Calculated properties

Crystal & Symmetry & Method & Onset of direct absorption at 1 per μm [eV] & Computed onset above band gap [eV] & Onset of direct absorption at 10 per μm [eV] & Direct absorption at 589 nm [per μm] & Efficiency of an ideal solar cell 0.5 μm thick by direct absorption [%] \\
\hline
trigonal AlS3Si & No. 162 & r2SCAN+rVV10 shifted to the HSE06 gap & 3.56 & 0.46 & 3.89 & 0.00 & 1.3 \\
monoclinic CNa2O7PSc & No. 11 & r2SCAN shifted to the HSE06 gap & 6.58 & 0.03 & 7.31 & 0.00 & 0.0 \\
triclinic F11H2KTi2 & No. 2 & r2SCAN shifted to the HSE06 gap & 6.95 & 0.12 & 7.30 & 0.00 & 0.0 \\
monoclinic Cd2Na4O10Si3 & No. 15 & r2SCAN shifted to the HSE06 gap & 5.27 & 0.80 & 5.93 & 0.00 & 0.0 \\